hydroxylated hexagonal La2O3(0001), with 10.0 OH per nm², surface O atom (bonded to 2 La, and to C of the adsorbate; accepting an H bond from O; level with the adsorbate-free surface's top heavy atom) beside intact adsorbed hexafluoroacetylacetone (enol), coverage 0.83 per nm² | r²SCAN ΔSCF on r²SCAN+rVV10 geometries (remark: its lab check passed, but had no case like this; one of several forms of this termination; the surface is metastable, as it has a lower form; the substrate's O line converged slowly; a bond of the surface opens) | initial-state part of BE(O 1s) − BE(substrate O 1s) 1.40 eV
CH₃-terminated amorphous SiO₂ (4.1 Si-CH₃ nm⁻²), O atom (in a molecule with no bond to the surface; bonded to C and Si; one of 3 alike) of intact adsorbed Si(nPr)(OMe)3, at a coverage of 0.69/nm² | r²SCAN ΔSCF on r²SCAN+rVV10 geometries (remark: not checked against measurements; one small patch, and a learned potential made the glass) | initial-state part of the O 1s shift (relative to O bonded to C and Si in gaseous Si(nPr)(OMe)3) -0.08 eV
β-Si3N4(0001) with 6.0 Si-H and 6.0 NH per nm², O atom (in HO2; bonded to O, and to Si of the surface) of reacted O2 (turned into HO2 (with H from the slab, on Si)), coverage 0.67 per nm² | r²SCAN ΔSCF on r²SCAN+rVV10 geometries (remark: not checked against measurements; other products may be lower) | O 1s XPS shift due to initial-state effects, relative to O with 2 bonded H neighbors in H₂O vapor 0.60 eV
amorphous Al₂O₃ surface with F at an areal density of 7.2 atoms/nm², O atom (bonded to H and O, and to Al of the surface) of intact adsorbed H2O2, at a coverage of 0.90/nm² | r²SCAN ΔSCF on r²SCAN+rVV10 geometries (remark: its lab check passed, but had no case like this; one small patch, and a learned potential made the glass; the surface is metastable, as it has a lower form; a bond of the surface opens) | initial-state part of BE(O 1s) − BE(substrate O 1s) 3.38 eV
hydroxylated monoclinic (1̄11) HfO₂ with surface densities of 2.3 × 10¹⁴ cm⁻² terminal OH, 2.3 × 10¹⁴ cm⁻² bridging OH and 2.3 × 10¹⁴ cm⁻² H₂O, O atom (bonded to O and 2 Hf of the surface) of adsorbed atomic O, at a coverage of 0.76/nm² | r²SCAN ΔSCF on r²SCAN+rVV10 geometries (remark: not checked against measurements) | O 1s XPS shift due to initial-state effects, relative to O with 2 bonded H neighbors in H₂O vapor 1.21 eV
Si4O5N2 on Si(001), O atom (bonded to 2 Si at 1.64 Å with an angle of 166°; 2.2 Å from the defect's centre; 0.4 Å into the amorphous Si4O5N2 from the interface) at an N vacancy (charge 0; spin moment 1 μB; 0.4 Å into the amorphous Si4O5N2 from the interface) in a stack | PBEsol ΔSCF on HSE06 geometries (remark: atoms' shifts narrowly missed their lab check; one small model of the interface) | O 1s binding-energy shift excluding final-state screening, vs. the same atom with no defect 0.20 eV | O 1s chemical shift due to final-state effects, relative to the same atom in the defect-free system -0.26 eV
bare Cu₂O(111) surface, O atom (in C11H19O2; bonded to C, and to Cu of the surface; one of 2 alike) of reacted 2,2,6,6-tetramethyl-3,5-heptanedione (enol) (split into C11H19O2 (on Cu) and H (on O)), at a coverage of 0.81/nm² | r²SCAN ΔSCF on r²SCAN+rVV10 geometries (remark: not checked against measurements; another termination may be more stable; the surface is metastable, as it has a lower form; includes a rearrangement of the slab; other products may be lower) | initial-state part of the O 1s shift (relative to O bonded to C in gaseous Hthd) 1.64 eV